compound  symmetry  system  functional  result
hexagonal osmium  P63/mmc  Be_Os defect  r2SCAN  Bader charge on Be 1.57 e; μ(Be) 0 μ_B; defect relaxation volume -2.8 Å^3; d_min(Be-Os) 2.67 Å
cubic aluminium nitride  F-43m  Be substituting for Al at an intrinsic stacking fault (ISF) on (111), charge state -1  r²SCAN (VASP)  Bader charge of Be at the site nearest the fault plane 1.7 e; distance from Be on the site closest to the fault plane to its nearest N neighbor 1.810 Å; off-center displacement of Be at the site closest to the fault plane 0.03 Å; Bader charge on Be in the bulk-like region far from the fault 1.7 e; shortest Be–N bond length far from the fault 1.839 Å; Be off-site displacement (far from the fault plane) 0.00 Å
hexagonal tantalum diboride  P6/mmm  Be_i diffusion  r2SCAN  Bader charge on Be at the saddle point 1.41 e; magnetic moment of Be at the transition state 0 μ_B; relaxation volume ΔV_rel at the transition state 12.2 Å^3; closest Be-B contact in the saddle-point configuration 1.71 Å; closest Be-Ta contact in the saddle-point configuration 2.05 Å
orthorhombic molybdenum mononitride  Pnma  Be_N defect  r2SCAN  Bader charge on Be 1.23 e; μ(Be) 0 μ_B; defect relaxation volume 3.7 Å^3; d_min(Be-Mo) 2.20 Å